Calculated properties

formula & case & theory & remark & adsorption energy (negative if bound) [eV] \\
\hline
Si(nPr)Cl3 adsorbed on dried amorphous SiO2, with strained, exposed Si and 1.4 free OH per nm² & coverage 0.69 per nm², intact & r²SCAN+rVV10 & this method missed its lab check; one small patch, and a learned potential made the glass; the surface is metastable, as it has a lower form; at best metastable, as a reacted form is lower in r2SCAN+rVV10 & -0.79 \\
ZnEt2 adsorbed on TiN(111), with a full layer of O in the places of the next N, and H on one O in three & coverage 0.62 per nm², intact & r²SCAN+rVV10 & not checked against measurements; an idealized termination & -0.78 \\